WSe2, sheet; PBEsol; average in-plane Young's modulus of the sheet 120.4 N/m
ordered Sr0.5Ca0.5HfO3 (space group Cmmm, No. 65); r2SCAN+D3(BJ)-ATM; average electron effective mass 0.53 m₀